Calculated properties

HSE06 on r2SCAN geometries predicts that InGaZnO4 (R3m) with Ge on 25% of the Zn sites (3.1×10²¹ cm⁻³) (crystal with Ga and Zn in separate layers, periodic array of neutral dopants, at the undoped r2SCAN lattice, site symmetry m, no spin-orbit coupling) (remark: not checked against measurements; the host is distorted throughout the cell) has an energy separation of filled and empty bands in the doped crystal at the calculated k-points of 1.667 eV.